Computed values

Formula	Symmetry	Functional	Bulk modulus B0 [GPa]
LaScGa2	P4/mmm	PBEsol	70
SrLaPS	R3m	SevenNet-0 (machine-learned potential)	56
Pb2Cu2ScCa	P-3m1, no. 164	PBEsol	57
MgLa4Zn	P4/mmm	PBEsol	34
PbCu2S2Se	Imm2, no. 44	PBEsol	67
InGa2AlSb4	P-42m	optB88-vdW	41
Zn3Cu2IrZr3	P-62m, no. 189	PBEsol	143
PtIrGeSi	Pmc21, no. 26	MACE-MPA-0 (machine-learned potential)	175
Zn3Hf	Pm-3m, no. 221	LDA	127
InYRbCsO4	P2/m, no. 10	SevenNet-0 (machine-learned potential)	78
BaLi2SiO4	I-42m, no. 121	PBEsol	90
PbGe12Si3	P3m1	GFN1-xTB (tight binding)	66
Cd3Mg2STe4	R3m	PET-OMAD-S (machine-learned potential)	40
MgCa4Te5	R-3m, no. 166	PBEsol	42
AgCoTe4	P2/m, no. 10	PBEsol	46
NbYO4	P2/c, no. 13	PBEsol	161
SnHfCa2O6	C2/m, no. 12	MACE-MPA-0 (machine-learned potential)	153
Hg5CdSe2Te4	C2, no. 5	Stillinger-Weber (force field)	45
SnPb2BeTe4	P2/m, no. 10	PBEsol	49
Mg2CuGa3	Pmm2	PET-OMat-S (machine-learned potential)	59
SnBe2SiP4	I-4, no. 82	PET-OMat-S (machine-learned potential)	81
Ba2MgPd	R3m	MACE-MPA-0 (machine-learned potential)	14
MgSbSe2I	C2/m	PBEsol	34
Au2CuVTe4	P-42m	PBEsol	31